Simulation summary

RuAl in No. 221, hafnium atoms randomly occupying aluminum lattice sites, Al-site fraction 24%, overall site fraction 11.8/100; PBEsol; RMS atomic displacement from lattice sites 0.07 Å; largest principal strain against the perfect crystal at equal volume, in any cell, uncertain by up to 2 points 0.1 %